Calculations on tetragonal Ag2MgSiTe4 [I-4, tetragonal] with r²SCANh yield a V/N of 31.2 Å³ per atom.
With r²SCAN+U, we obtain for monoclinic Bi16Ni7MoO48 [C2/m, monoclinic] a V/N of 12.8 Å³ per atom.
With DFT-r2SCAN, we obtain for orthorhombic YMoN2 [Pnma, orthorhombic] a V/N of 12.0 Å³ per atom.
With DFT-r2SCAN, we obtain for orthorhombic ScNi4Al [Cmmm, orthorhombic] a V/N of 13.0 Å³ per atom.
Calculations on hexagonal Ti2Nb2SiC3 [P63/mmc, hexagonal] with DFT-r2SCAN yield a V/N of 11.9 Å³ per atom.
Calculations on monoclinic Ag2HgSnTe2S2 [C2, monoclinic] with DFT-r2SCAN yield a V/N of 29.0 Å³ per atom.
With DFT-r2SCAN, we obtain for Ba4CaPdSi8B4O28 [Fmm2] a V/N of 13.3 Å³ per atom.
With HSEsol, we obtain for orthorhombic Ti3GeO8 [Cmmm, orthorhombic] a V/N of 9.8 Å³ per atom.